When the bond-breaking step that turns adsorbed CH$_{3}$CH(CH$_{3}$)CH$_{3}$ into adsorbed CH$_{3}$CH(CH$_{2}$)CH$_{3}$ plus hydrogen adatom on Al/Rh-terminated RhAl(110) is calculated with r²SCAN+rVV10//rev-vdW-DF2 (remark: the same calculation in rev-vdW-DF2 missed its lab check), the E$_{a}$ from the adsorbed reactant is 0.92 eV and the E$_{a}$,app (from the gas-phase reactant) is 0.34 eV.

When the etch step (*Ge)2(*GeH)GeH + CF2(g) → (*Ge)2GeH-CF2-*GeH (CF2 inserting into the Ge-Ge dimer bond) on H-terminated Ge(100)-(2×1) (one H per dimer atom) (cell area 1.28 nm²) is calculated with rev-vdW-DF2//r²SCAN+rVV10 (remark: r2SCAN+rVV10 missed its lab check on barriers), the intrinsic activation barrier (referenced to the adsorbed reactants) is 0.51 eV, the barrier height relative to the separated reactants is 0.34 eV, the E$_{a}$ (reverse) is 2.36 eV and the overall energy barrier (largest rise from any state to a later one) is 0.51 eV.

When the gas-phase ion-pair formation e⁻ + BCl(NMe3) → BCl⁻ + NMe3⁺ + e⁻ is calculated with r²SCAN-D4//ωB97X-D3(BJ) (remark: not checked against measurements), the thermodynamic threshold (T = 0 K) is 7.90 eV.

When the PF* → F* + P* step on Si-terminated RhSi(011), a MnP-type structure indexed with b < a < c is calculated with r²SCAN+rVV10//rev-vdW-DF2 (remark: the same calculation in rev-vdW-DF2 missed its lab check), the E$_{a}$ from the adsorbed reactant is 0.48 eV.